Computed values

r²SCAN+U gives Cu2CoB2O6 (P21/c) a second-order elastic constant C44 of 88.0 GPa, a second-order elastic constant C55 of 50.8 GPa, a second-order elastic constant C66 of 31.7 GPa, a second-order elastic constant C15 of 22.5 GPa, a second-order elastic constant C25 of 25.0 GPa and a second-order elastic constant C35 of 66.1 GPa.